| formula | case | functional | remark | result |
|---|---|---|---|---|
| F_O in a stack of (010)-oriented m-HfO2 between (001)-oriented TiN electrodes with an O excess of 3.7 nm⁻² | monoclinic HfO2 region, 4.7 Å away from the last atomic plane of the electrode at interface 1, bonded to 3×Hf, 9.4×10¹³ cm⁻² | LAK | one site in one model; includes a wider rearrangement of the stack; not checked against measurements | formation energy at the electrode's Fermi level (against F2 molecules and O2 molecules) -0.31 eV |
| F substituting for O in a stack of a-HfO2 and a-SiO2 between TiN(001) electrodes, with 1.7 extra O per nm² | 7.5 Å from the electrode's outer plane at interface 1 (with the amorphous HfO2), in the amorphous HfO2, at a site bonded to 3 Hf, 8.6×10¹³ per cm² | hybrid DFT (HSE06) | one site in one model; includes a wider rearrangement of the stack; not checked against measurements | formation energy at the electrode's Fermi level (against F2 molecules and O2 molecules) 1.30 eV |
| Al_Ta in an amorphous-SiO2 stack between TaN(001) electrodes carrying 4.0×10¹⁴ additional O per cm² | 2.1 angstrom from the electrode's outer atomic plane at interface no. 1, bonding partners 5 N and 1 O, 8.0×10¹³ per square centimetre | DFT (PBEsol) | one site in one model; the defect moves or rebonds away from this site; includes another atom's leaving its site; not checked against measurements | formation energy at the electrode's Fermi level (against fcc Al and bcc Ta) -0.55 eV |